- BiZn6IO8F8 [P2/m], (20-1) surface plane: band alignment in G0W0 (on r2SCAN's bands) quasiparticle ionisation energy (IE) from G_0W_0 9.71 eV, electron affinity χ of the lowest-energy surface from G_0W_0 6.62 eV
- Cs2Cd3TeS3 [Pna2_1]: r2SCAN+rVV10 density 4.88 g/cc, energy above the lowest-energy combination of other phases 17 meV per atom, energy of cohesion 2.92 eV/atom
- Hf3Pd6In [P4/mmm]: r2SCAN meta-GGA compression modulus 160 GPa
- Mg6O5(O2) [P4/mmm]: r2SCAN meta-GGA cell volume per atom 9.6 Å³ per atom